{"formula": "B20 CoSi(001) surface", "case": "4.4 Å slab", "xc": "DFT (PBEsol)", "E_surf [J/m2]": 2.21}
{"formula": "Cu₂CdSn(112̄0) surface", "sg": "P6̄m2", "case": "6.3 Å slab", "xc": "DFT (PBE)", "E_surf [J/m2]": 0.74}